Calculated properties

Calculations on Co replacing W in tetragonal WMoCuAl5 (No. 123) (1 in 4) with PBEsol yield an average DOS within approximately ±0.4 eV of the Fermi level of 0.229 states/eV per atom.
Calculations on orthorhombic RhCo2Ni (No. 25) with PBEsol yield an average DOS within approximately ±0.4 eV of the Fermi level of 1.163 states/eV per atom, a spin polarisation near the Fermi level of -40.44 % and a largest atomic spin magnetic moment of 1.843 μB.
With revTPSS, we obtain for Mo3Si5C8 (P3m1) an average DOS within approximately ±0.4 eV of the Fermi level of 0.400 states/eV per atom.
With r2SCAN, we obtain for hexagonal W6MoN7 (No. 187) an average DOS within approximately ±0.4 eV of the Fermi level of 0.507 states/eV per atom.
Calculations on trigonal NbSi5C6 (No. 156) with LDA yield an average DOS within approximately ±0.4 eV of the Fermi level of 0.202 states/eV per atom.
With PBE, we obtain for orthorhombic Ti2Nb2CoRu3 (No. 69) an average DOS within approximately ±0.4 eV of the Fermi level of 0.729 states/eV per atom, a spin polarisation near the Fermi level of 16.53 % and a largest atomic spin magnetic moment of 1.442 μB.
Calculations on a neutral C vacancy defect (site 4 of 6) in trigonal TaSiC2 (No. 156) (36-atom cell) with LDA yield an average DOS within approximately ±0.4 eV of the Fermi level of 0.319 states/eV per atom.
With PBEsol, we obtain for SnSiGe2 (P-4m2) an average DOS within approximately ±0.4 eV of the Fermi level of 0.048 states/eV per atom and a mixing enthalpy with respect to F-43m SiGe and F-43m SnGe of 41.95 meV per atom.